Crystal  Space group  Case  Theory  Result
ZrCoNiZn  F-43m  -  OFR2  density of states within about 0.2 eV of the Fermi level 0.842 states/eV per atom; mean Fermi velocity 3.082 10⁵ m/s
Co2AlSi2  P-3m1  -  r²SCAN  density of states within about 0.2 eV of the Fermi level 0.284 states/eV per atom
(100) Ru6Pt surface  C2/m  d_slab = 13.3 Å  vdW-DF3-opt2  density of states within about 0.2 eV of the Fermi level 1.209 states/eV per atom
La2PtPd2  Immm  -  r2SCAN+SOC  density of states within about 0.2 eV of the Fermi level 0.534 states/eV per atom
(100) VIr5 surface  Cmmm  d_slab = 5.7 Å  HSE06  density of states within about 0.2 eV of the Fermi level 0.870 states/eV per atom
(110) Ti5Mo surface  P-1  d_slab = 10.5 Å  r²SCAN  density of states within about 0.2 eV of the Fermi level 1.389 states/eV per atom
(010) HfZr2Rh2NiAl3 surface  Amm2  d_slab = 18.2 Å  r²SCAN  density of states within about 0.2 eV of the Fermi level 0.620 states/eV per atom
(100) AgIn8 surface  I4/mmm  d_slab = 9.8 Å  HSE06  density of states within about 0.2 eV of the Fermi level 0.322 states/eV per atom
(11-20) La3Bi2S surface  P-3m1  d_slab = 8.9 Å  PBEsol  density of states within about 0.2 eV of the Fermi level 0.398 states/eV per atom
LaYAgCu  P4mm  -  r2SCAN+SOC  density of states within about 0.2 eV of the Fermi level 0.782 states/eV per atom
(110) ZrNbMn2 surface  Fm-3m  d_slab = 8.7 Å  PBEsol  density of states within about 0.2 eV of the Fermi level 0.981 states/eV per atom; spin polarisation near the Fermi level -43.86 %; largest spin moment on one atom 1.888 μB
Sr2CuGe2  C2/m  -  vdW-DF3-opt2  density of states within about 0.2 eV of the Fermi level 0.502 states/eV per atom
(010) Mg2ZrIr3 surface  Cmmm  d_slab = 13.4 Å  r²SCAN  density of states within about 0.2 eV of the Fermi level 0.478 states/eV per atom
W2Mo  Cmcm  -  mTASK  density of states within about 0.2 eV of the Fermi level 0.402 states/eV per atom
(001) Ag3Cu surface  P4/nmm  d_slab = 15.3 Å  vdW-DF-C09  density of states within about 0.2 eV of the Fermi level 0.278 states/eV per atom
Mg3PdAl3Ge2  P-62m  -  HSE06  density of states within about 0.2 eV of the Fermi level 0.162 states/eV per atom
(100) CaNiSiGe2 surface  I4mm  d_slab = 4.2 Å  LDA  density of states within about 0.2 eV of the Fermi level 0.703 states/eV per atom
(010) Mg2Pd3Zn4 surface  C2/m  d_slab = 7.8 Å  optB88-vdW  density of states within about 0.2 eV of the Fermi level 0.322 states/eV per atom
(110) Sc4Ru3Si surface  P4/mmm  d_slab = 4.6 Å  PBEsol  density of states within about 0.2 eV of the Fermi level 0.954 states/eV per atom
(10-10) Y3RhGa3Si2 surface  P-62m  d_slab = 11.8 Å  r²SCAN  density of states within about 0.2 eV of the Fermi level 0.398 states/eV per atom
Mg5Y  R32  (10-10) surface, 6.4 Å film  mTASK  density of states within about 0.2 eV of the Fermi level 0.586 states/eV per atom
Au3Ag  I4/mmm  -  HISS  density of states within about 0.2 eV of the Fermi level 0.227 states/eV per atom; mean Fermi velocity 15.42 10⁵ m/s
Sn2SiGe3  I-4m2  -  LDA  density of states within about 0.2 eV of the Fermi level 0.045 states/eV per atom
(001) Mo2BC surface  Cmcm  d_slab = 9.1 Å  HSE06  density of states within about 0.2 eV of the Fermi level 0.346 states/eV per atom